Within DFT (r2SCAN), bismuth at the coincidence-lattice interface of molybdenum (110) with the aluminum-terminated (0001) face of α-phase Al2O3 (site of lowest segregation energy, one solute atom per 0.77 nm², near-coincidence match of 11:4 surface cells, in-plane rotation 7.1°, misfit accommodated by straining Al2O3 2.4% and -3.9%) (remark: an idealized interface, with no sites tried inside the Al2O3) is found to have a distance from the Bi solute to the nearest Mo atom of 2.82 Å, a distance from the Bi solute to the nearest Al atom of 2.99 Å, a distance from the Bi solute to the nearest O atom of 3.40 Å, a net atomic charge of the Bi solute (Bader) of -0.41 e and a Voronoi cell volume of the Bi solute of 20.2 Å^3.
Within PBEsol on HSE06 geometries, a Si vacancy (charge -1; spin moment 1 μB; 3.8 Å into the Si from the interface; nearest its centre are Si at 2.1 Å, Si at 2.2 Å and Si at 2.3 Å) in a stack of Si3N4 on Si(001) (remark: atoms' shifts narrowly missed their lab check; one small model of the interface; atoms move off their sites) is found to have a change in initial-state N 1s binding energy caused by the defect at one atom 4.2 Å from its centre of -0.29 eV.
Substitutional Li in C (Fd-3m) (charge +1, spin 1, about C3v symmetry, nucleus: C with 4 C at 1.54 to 1.55 Å, 2.36 Å from the atom with the most spin, mean of 3 alike) was studied in PBEsol on HSE06 geometries (remark: may be spin-contaminated), where its isotropic ¹³C hyperfine coupling constant equals 11.0 MHz, its b(¹³C) (where A∥ = a + 2b) equals 2.56 MHz and its ∫(ρ↑ − ρ↓) dV over the atom's Voronoi cell equals 0.037 electrons.
A Rh dopant on an Al site in ordered Ga0.5Al0.5Sb (P-4m2) (ordered structure, atoms exchanged with the bulk elements) was studied in rev-vdW-DF2 with HSE06 band edges (remark: a lower state may be missing; not checked against measurements), where its formation energy (EF = Eg/2) equals 1.49 eV and its stable charge state q at midgap EF equals 0.00 e.